Calculated properties

Compound & Space group & System & Functional & Result \\
\hline
tetragonal Cd$_2$TlLiF$_4$Cl$_2$ & I4mm, #107 & at 1 GPa & r2SCAN meta-GGA & volume 19.9 Å3/atom \\
cubic Cs$_2$SCl$_6$ & Fm$\bar{3}$m, #225 & - & DFT (PBEsol) & lowest Γ-point phonon frequency excluding acoustic modes (imaginary reported as negative) 50.72 1/cm; average electronic part of the relative permittivity 3.547; directionally averaged long-wavelength refractive index 1.883; birefringence (n$_e$ − n$_o$) 0.000 \\
tetragonal Ga$_3$CuP$_2$S$_2$ & P$\bar{4}$m2, #115 & - & PET-OMat-S (machine-learned potential) & single-crystal elastic constant C44 53.57 GPa; Poisson's ratio ν$_H$ in the Hill approximation 0.265; polycrystalline longitudinal elastic wave velocity v$_l$ 5.592 km s⁻¹; transverse sound velocity v$_t$ of the polycrystalline aggregate 3.164 km s⁻¹; elastic-constant Debye temperature T$_D$ 385.9 K \\
Hf2CrN & Immm & on the lattice of Hf2TiN & r2SCAN meta-GGA & electronic density of states near the Fermi level (within about 0.2 eV) 0.601 states/eV per atom; mean magnitude of the group velocity on the Fermi surface 3.084 10⁵ m/s; spin polarization ratio near the Fermi energy 37.77 %; largest local spin magnetic moment μ$_{spin}$ 2.446 μ_B \\